| compound | space group | system | theory | result |
|---|---|---|---|---|
| HfFe4Pt | F-43m | Ta substituting for Hf, 1 in 4 | rMS-RPBEl | electronic density of states near the Fermi level (within about 0.4 eV) 0.801 states/eV per atom; spin polarization near E_F -27.53 %; total magnetization of the cell 32.86 μ_B; maximum site-projected spin moment 2.151 μ_B |
| Ga₇Ca₂Ge | P4̄m2 | - | r²SCAN | electronic density of states near the Fermi level (within about 0.4 eV) 0.238 states/eV per atom |
| GaCoSc₂ | P4/mmm | substitutional Rh on the Co site, 1 in 8 | HSE12 | electronic density of states near the Fermi level (within about 0.4 eV) 0.307 states/eV per atom; spin polarization near E_F 20.21 %; total magnetization of the cell 8.13 μ_B; maximum site-projected spin moment 1.830 μ_B |
| Fe₂Mg | P6₃/mmc | neutral vacant Fe site (site 2 of 2), 36-atom cell | r²SCAN | electronic density of states near the Fermi level (within about 0.4 eV) 0.699 states/eV per atom; spin polarization near E_F -50.66 %; total magnetization of the cell 57.41 μ_B; maximum site-projected spin moment 2.891 μ_B |